Within HISS, Pt6AuMn in Fm-3m, No. 225 (remark: not the ground state) is found to have a net magnetic moment μ of 0.89 μ_B/atom.
LaAg2GeSi in I4mm, No. 107 (under biaxial strain of +1.2% in the (001) plane) was studied in HSE, where its computed band gap Eg equals 0.00 eV.